crystal, space group, case, theory, remark, result
ZrMnIr, "Imma, orthorhombic", under biaxial strain of -0.75% in the (001) plane, MACE-MPA-0 (machine-learned potential), -, E_strained − E_unstrained 1.530 meV atom⁻¹; average in-plane stress (tensile positive) -2.051 GPa
3R-LaCuO₂, -, under biaxial strain of -1.5% in the (112̄0) plane, DFT-r2SCAN, -, E_strained − E_unstrained 4.998 meV atom⁻¹; average in-plane stress (tensile positive) -2.982 GPa
HgGeSe, Pmn21, +1.2% biaxial strain in the (001) plane, DFT-r2SCAN, doubtful: it relaxed to a cell whose proportions differ from the given one's by over 8%, E_strained − E_unstrained 0.675 meV atom⁻¹; average in-plane stress (tensile positive) 0.437 GPa
KLaSn2O6, I-42m, -1% biaxial strain in the (001) plane, MACE-MPA-0 (machine-learned potential), -, E_strained − E_unstrained 2.115 meV atom⁻¹; average in-plane stress (tensile positive) -2.532 GPa
Ga4AlBAs6, P3m1, +1% biaxial strain in the (11-20) plane, DFT-PBEsol, -, E_strained − E_unstrained 2.015 meV atom⁻¹; average in-plane stress (tensile positive) 1.545 GPa
FeCu₂, "P2₁/m, monoclinic", shear strain of +3% between the [100] and [010] directions, EAM (force field), not the ground state, E_strained − E_unstrained 2.152 meV atom⁻¹; shearing stress (τ) 1.935 GPa
LaYAl₂O₆, "Imm2, orthorhombic", -1.6% [100] uniaxial strain, DFT-PBEsol, -, E_strained − E_unstrained 2.996 meV atom⁻¹; stress along the uniaxial loading direction (positive for tension) -5.543 GPa
WTeO₆, "Cmmm, orthorhombic", under biaxial strain of +0.8% in the (100) plane, DFT-r2SCAN, -, E_strained − E_unstrained 2.570 meV atom⁻¹; average in-plane stress (tensile positive) 3.833 GPa
Ba₂MgSeO₆, "Fm3̄m, cubic", under biaxial strain of -1.2% in the (001) plane, DFT (LDA), -, E_strained − E_unstrained 2.742 meV atom⁻¹; average in-plane stress (tensile positive) -2.931 GPa
tantalum diarsenide, "C2/m, monoclinic", -1.5% [010] uniaxial strain, SOGGA, -, E_strained − E_unstrained 2.620 meV atom⁻¹; stress along the uniaxial loading direction (positive for tension) -3.251 GPa
MgZn3O4, Pm, +1.5% uniaxial strain along [001], PET-OMat-S (machine-learned potential), -, E_strained − E_unstrained 1.064 meV atom⁻¹; stress along the uniaxial loading direction (positive for tension) 1.868 GPa
tetragonal calcium titanium oxide, -, "+2.4% uniaxial deformation along [100], cell otherwise fixed", DFT-PBEsol, -, E_strained − E_unstrained 5.253 meV atom⁻¹; stress along the uniaxial loading direction (positive for tension) 6.673 GPa
Lu₆Se₅, "C2/m, monoclinic", "+1.6% biaxial strain in (001), no Poisson relaxation", PET-OMat-S (machine-learned potential), -, E_strained − E_unstrained 5.669 meV atom⁻¹; average in-plane stress (tensile positive) 2.323 GPa
NbCr₃Al₂C₂, "P3m1, trigonal", under biaxial strain of -2% in the (0001) plane, DFT-PBEsol, -, E_strained − E_unstrained 11.47 meV atom⁻¹; average in-plane stress (tensile positive) -8.001 GPa
KAg₃CdC₆N₆, "P312, trigonal", under biaxial strain of +1.5% in the (0001) plane, MACE-MPA-0 (machine-learned potential), doubtful: it relaxed to a cell whose proportions differ from the given one's by over 8%, E_strained − E_unstrained 0.454 meV atom⁻¹; average in-plane stress (tensile positive) 0.220 GPa
β-cristobalite silicon dioxide, "Fd3̄m, cubic", "+4.5% uniaxial deformation along [111], cell otherwise fixed", MACE-MPA-0 (machine-learned potential), -, E_strained − E_unstrained 27.20 meV atom⁻¹; stress along the uniaxial loading direction (positive for tension) 10.95 GPa
Ti₇Mo₆, "R3̄m, rhombohedral", under biaxial strain of -0.75% in the (0001) plane, MACE-MPA-0 (machine-learned potential), -, E_strained − E_unstrained 1.765 meV atom⁻¹; average in-plane stress (tensile positive) -2.245 GPa
PbCdSTe, "R3m, rhombohedral", under biaxial strain of -3% in the (0001) plane, DFT-PBEsol, -, E_strained − E_unstrained 13.34 meV atom⁻¹; average in-plane stress (tensile positive) -2.671 GPa
MgGaSiN3, Cc, +1% biaxial strain in the (001) plane, SevenNet-l3i5 (machine-learned potential), -, E_strained − E_unstrained 2.548 meV atom⁻¹; average in-plane stress (tensile positive) 3.602 GPa
BiTiF₆, "R3̄, rhombohedral", -0.75% [0001] uniaxial strain, PET-OMat-S (machine-learned potential), doubtful: it relaxed to a cell whose proportions differ from the given one's by over 8%, E_strained − E_unstrained 0.123 meV atom⁻¹; stress along the uniaxial loading direction (positive for tension) -0.240 GPa
Sn₂Te₃, "P1, triclinic", under biaxial strain of -0.5% in the (001) plane, DFT-r2SCAN, -, E_strained − E_unstrained 0.202 meV atom⁻¹; average in-plane stress (tensile positive) -0.157 GPa
CaZnSi, P63/mmc, -0.75% biaxial strain in the (0001) plane, PET-OMAD-S (machine-learned potential), -, E_strained − E_unstrained 1.066 meV atom⁻¹; average in-plane stress (tensile positive) -1.137 GPa
Pb₅HgSe₆, "C2/m, monoclinic", "+1.5% biaxial strain in (001), no Poisson relaxation", DFT-r2SCAN, -, E_strained − E_unstrained 4.134 meV atom⁻¹; average in-plane stress (tensile positive) 1.537 GPa
RuAl₂, "I4/mmm, tetragonal", +1% [001] uniaxial strain, DFT-HSE06, -, E_strained − E_unstrained 0.782 meV atom⁻¹; stress along the uniaxial loading direction (positive for tension) 2.264 GPa
In5AlAs2P4, P1, "+1% biaxial strain in the (010) plane, other dimensions held", PET-OMAD-S+D3(BJ) (machine-learned potential), -, E_strained − E_unstrained 2.307 meV atom⁻¹; average in-plane stress (tensile positive) 1.467 GPa
ZrW₂NbC₄, "C2/m, monoclinic", "+2.4% biaxial strain in (001), no Poisson relaxation", DFT-r2SCAN, doubtful, E_strained − E_unstrained 30.31 meV atom⁻¹
Sn₄PbSe₅, "I4/m, tetragonal", "+2.4% uniaxial deformation along [100], cell otherwise fixed", PET-MAD-S 1.6 (machine-learned potential), -, E_strained − E_unstrained 4.610 meV atom⁻¹; stress along the uniaxial loading direction (positive for tension) 2.151 GPa
Ag4Zn2SnSiO8, P1, "-2.4% biaxial strain in the (100) plane, other dimensions held", MACE-MPA-0 (machine-learned potential), -, E_strained − E_unstrained 10.53 meV atom⁻¹; average in-plane stress (tensile positive) -5.142 GPa
cubic MgTi₂O₄, -, +2.4% [111] uniaxial strain, PET-OMAD-S (machine-learned potential), -, E_strained − E_unstrained 2.316 meV atom⁻¹; stress along the uniaxial loading direction (positive for tension) 3.774 GPa
2H-CuGaO2, P63/mmc, +1% uniaxial strain along [0001], DFT-PBEsol, -, E_strained − E_unstrained 1.401 meV atom⁻¹; stress along the uniaxial loading direction (positive for tension) 4.238 GPa
SiGe, "P6̄m2, hexagonal", under biaxial strain of -0.75% in the (101̄0) plane, PET-MAD-S 1.6 (machine-learned potential), -, E_strained − E_unstrained 1.110 meV atom⁻¹; average in-plane stress (tensile positive) -1.199 GPa
SnGeSTe, "Pm, monoclinic", -3% [010] uniaxial strain, rev-vdW-DF2, -, E_strained − E_unstrained 3.889 meV atom⁻¹; stress along the uniaxial loading direction (positive for tension) -1.567 GPa